DFT results

Task: estimate the DFT (LDA) result for TaWMoAs3 (Amm2) (remark: doubtful: it includes the strain energy of another functional's geometry).
Answer: energy of formation -0.26 eV per atom

Q: What does DFT-PBE give for RuPdNiSi6 (P3m1)?
A: The energy of formation is -0.29 eV per atom.

Q: What does PBEsol+D3(BJ) give for tetragonal CaHgSn<sub>2</sub> (P4/mmm, #123) (remark: doubtful: it includes the strain energy of another functional's geometry)?
A: The energy of formation is -0.49 eV per atom.

Task: estimate the DFT-r2SCAN result for orthorhombic GeO<sub>4</sub>Zr (Pmmn, #59) (remark: doubtful: it includes the strain energy of another functional's geometry).
Answer: energy of formation -2.54 eV per atom

Task: estimate the DFT-r2SCAN result for PbSi2 (P3m1).
Answer: energy of formation 0.26 eV per atom

Q: What does DFT-PBEsol give for hexagonal As<sub>3</sub>TlY<sub>2</sub> (P-6m2, #187)?
A: The energy of formation is -0.78 eV per atom.

Task: estimate the DFT-r2SCAN result for Na3Cl2Br (P-6m2).
Answer: energy of formation -1.98 eV per atom

Task: estimate the SevenNet-l3i5 (machine-learned potential) result for trigonal Ge<sub>3</sub>Si<sub>3</sub>Sn<sub>2</sub> (P3m1, #156).
Answer: energy of formation 0.09 eV per atom

Task: estimate the PW91 result for monoclinic AlB<sub>2</sub>N<sub>2</sub>P (Cm, #8) (remark: doubtful: it includes the strain energy of another functional's geometry).
Answer: energy of formation -0.69 eV per atom

Q: What does PBE+D3(BJ) give for TlAlPAs (P3m1) (remark: doubtful: it includes the strain energy of another functional's geometry)?
A: The energy of formation is -0.07 eV per atom.

Task: estimate the WC result for SnGe (P63mc).
Answer: energy of formation 0.04 eV per atom

Task: estimate the DFT (LDA) result for tetragonal AlGaS<sub>4</sub>Zn (I-4, #82).
Answer: energy of formation -0.98 eV per atom

Task: estimate the DFT-PBEsol result for AlGaIn2S6 (R3).
Answer: energy of formation -0.70 eV per atom

Q: What does DFT (LDA) give for rhombohedral INNi<sub>3</sub>Sn<sub>2</sub> (R3m, #160) (remark: doubtful: it includes the strain energy of another functional's geometry)?
A: The energy of formation is -0.07 eV per atom.

Task: estimate the DFT (LDA) result for orthorhombic HfO<sub>8</sub>Ti<sub>2</sub>W (Pmm2, #25) (remark: doubtful: it includes the strain energy of another functional's geometry).
Answer: energy of formation -3.10 eV per atom

Task: estimate the PET-MAD-S 1.6 (machine-learned potential) result for NbRe3S4Te4 (R3m).
Answer: energy of formation -0.59 eV per atom

Q: What does DFT-r2SCAN give for trigonal AsInNiZn (P3m1, #156) (remark: doubtful: it includes the strain energy of another functional's geometry)?
A: The energy of formation is -0.14 eV per atom.

Task: estimate the DFT (LDA) result for rhombohedral S<sub>8</sub>Sn<sub>3</sub>Ti (R-3m, #166).
Answer: energy of formation -0.69 eV per atom

Task: estimate the DFT-PBE result for orthorhombic Ag<sub>2</sub>AuPd<sub>2</sub> (Aea2, #41) (remark: doubtful: it includes the strain energy of another functional's geometry).
Answer: energy of formation 0.13 eV per atom

Task: estimate the DFT-PBEsol result for rhombohedral GeSiSn<sub>2</sub> (R3m, #160).
Answer: energy of formation 0.08 eV per atom

Q: What does DFT (LDA) give for cubic Ba<sub>2</sub>PS<sub>6</sub>Sb (Fm-3m, #225)?
A: The energy of formation is -1.02 eV per atom.

Q: What does DFT-PBE give for trigonal S<sub>4</sub>SnZr (P3m1, #156) (remark: doubtful: it includes the strain energy of another functional's geometry)?
A: The energy of formation is -1.00 eV per atom.

Task: estimate the SevenNet-l3i5 (machine-learned potential) result for Y2Sc2GaN5 (R3m).
Answer: energy of formation -1.42 eV per atom

Q: What does BLYP give for SrAgSF (P4/nmm) (remark: doubtful: it includes the strain energy of another functional's geometry)?
A: The energy of formation is -2.21 eV per atom.